Formula & Theory & Work per unit area to separate the interface into two free surfaces [J/m^2] & Shortest interfacial contact distance [Å] & Interface dipole [eV] \\
\hline
I-42m Ag2BaGeS4(001) on Fm-3m KI(100) & r²SCAN+rVV10 & 0.376 & 3.05 & 1.23 \\